With r2SCAN meta-GGA, we obtain for Sr7HfN6 (Pbcn) a density of states effective mass for electrons of 0.40 m₀, a conduction band effective density of states N$_{c}$ at room temperature of 6.3e+18 cm⁻³, an energy offset of the second conduction band from the first of 0.66 eV, a hole effective mass m$_{h}$* of 7.9 m₀, a hole density-of-states effective mass of 6.9 m₀ and an effective density of states in the valence band at room temperature of 4.5e+20 cm⁻³.
With r2SCAN+rVV10, we obtain for Na$_{2}$Cu$_{2}$PuTe$_{4}$ (C2/m) a plasma energy ħω_p of 1.50 eV, an rms band velocity at the Fermi level of 2.54 ×10⁵ m/s, a product of electrical resistivity ρ and carrier mean free path λ of 74.6 ×10⁻¹⁶ Ω m², an ω$_{p}$,min of 0.23 eV, a largest principal plasma frequency of 2.57 eV and a figure of merit ρλ along the optimal transport axis of 25.6 ×10⁻¹⁶ Ω m².